Calculated properties

We ran r2SCAN meta-GGA on orthorhombic Ga3Au4Ca2 (Cmce) and found that its net spin moment is 0.00 μ_B/atom.